Calculations on the 121Sb Mössbauer spectrum of Ba6Bi2SbAs in P21/c with r2SCAN+rVV10 yield an isomer shift against InSb (Sb) of 0.99 mm/s, a quadrupole coupling (Sb) of -3.35 mm/s, a field gradient Vzz (Sb) of 7.64 ×10²¹ V/m² and a field gradient's asymmetry (Sb) of 0.37.
Calculations on the 121Sb Mössbauer effect in Sr₂NiSbO₆ in I4/m with r2SCAN yield an isomer shift against InSb (Sb) of 7.94 mm/s, a quadrupole coupling (Sb) of 3.79 mm/s, a field gradient Vzz (Sb) of -8.64 ×10²¹ V/m² and a field gradient's asymmetry (Sb) of 0.00.